PBEsol+D3(BJ) run on Ga2PSb (Cm), (010) surface, 6.1 Å film finished: conduction band minimum below the vacuum level = 4.74 eV